First-principles data

DFT (r2SCAN) predicts that rhombohedral Nb2V3Ga [R-3m, #166] has a mass per unit volume of 7.40 g cm⁻³, an energy above the lowest-energy combination of other phases of 46 meV/atom, a cohesive energy of 5.12 eV/atom and a density of states at the Fermi level of 0.67 per eV per atom.

DFT (r2SCAN) predicts that C40 MoSi2 has a mass per unit volume of 6.33 g cm⁻³, an energy above the lowest-energy combination of other phases of 30 meV/atom and a cohesive energy of 5.43 eV/atom. When it is measured, the density is 6.29 g/cm³ (C40, hexagonal, X-ray).